When NbO$_5$Ta (Pm, #6) (+2.4% isotropic strain within the (001) plane) is calculated with r²SCAN, the lowest optical-branch frequency at the BZ center (negative for an imaginary mode) is -350.1 cm⁻¹.
We ran HSE06@PBE on Al$_2$InN$_4$Y (P$\bar{4}$2m, #111) (+0.5% isotropic strain within the (110) plane) and found that its theoretical band-gap energy is 2.3 eV.